Computed values

Task: estimate the r2SCAN meta-GGA result for a Ga dangling bond (backed by three N) with added NH2 near the interface of HfO2 on GaN(0001) (0.7 Å inside GaN from interface 1, HfO2/GaN on the (0001) Ga face) (remark: one site in one model; one charge is only metastable; a lower structure may be missing; the passivant also bonds to other atoms; its depth differs with its charge; the same calculation in HSE06 missed its lab check).
Answer: (+1/0) charge transition level above the VBM of GaN -0.27 eV

Q: What does r2SCAN meta-GGA give for an O vacancy with 2 N in place of 2 O beside it near the interface of Al2O3 on GaN(0001) (0.8 Å inside the a-Al2O3 layer, measured from interface 1 with the Ga-face (0001) of GaN) (remark: one site in one model; a metastable level in HSE06; the glass itself may hold the carrier; the defect moves or rebonds away from this site; includes a wider rearrangement of the stack; the same calculation in HSE06 missed its lab check)?
A: The (+1/0) charge transition level above the VBM of GaN is 0.04 eV.

Task: estimate the HSE06 hybrid DFT result for an O vacancy decorated with 2 H atoms in the interfacial region of SiO2 on GaN(1-100) (a-SiO2 side of interface 1, d = 0.7 Å) (remark: one site in one model; a metastable level; this method missed its lab check).
Answer: (+1/0) charge transition level above the VBM of GaN 1.88 eV

Task: estimate the HSE06 hybrid DFT result for the •Ga≡N3 defect near the Si3N4/GaN(1-100) interface (GaN side of interface 1, d = 0.6 Å) (remark: one site in one model; this method failed its lab check on Si and SiC).
Answer: (+1/0) charge transition level above the VBM of GaN 3.06 eV, E_CBM(GaN) − ε(+1/0) 0.15 eV, +1/0 trap level above the valence band edge of amorphous Si3N4 2.38 eV and trap depth below the conduction band of amorphous Si3N4, +1/0 transition 2.07 eV

Q: What does HSE06 hybrid DFT give for an N dangling bond (backed by three Ga) with added F near the interface of Al2SiO5 on GaN(0001) (1.2 Å into the GaN from interface 2, the N face, (000-1), of GaN against Al2SiO5) (remark: one site in one model; a metastable level; a lower structure may be missing; the passivant doesn't stay bonded at the defect; the defect moves or rebonds away from this site; the carrier is trapped on other atoms nearby; its depth differs with its charge; this method missed its lab check)?
A: The (+1/-1) charge transition level above the VBM of GaN is 0.72 eV.